DFT results

| Crystal | Space group | Case | Theory | Result |
|---|---|---|---|---|
| (101̄0)-oriented ε-Fe₃Ge surface | - | film 8.8 angstroms in thickness | PBEsol | specific surface energy 1.71 J m⁻² |
| Hf2TiSiGe | Cm | - | rev-vdW-DF2 | density of electronic states g(E) within roughly 0.4 eV on either side of the Fermi level 0.673 states/eV per atom |
| orthorhombic CaTi₂O₄ | #63 | Sb_Ca, sublattice concentration 1/6 | MS-B86bl | density of electronic states g(E) within roughly 0.4 eV on either side of the Fermi level 0.411 states/eV per atom |
| MgPt₂In | - | thin film exposing the (100) face, approximately 8 Å in thickness, {110}-oriented with respect to the parent tetragonal axes | HSE06 | calculated Eg 0.00 eV |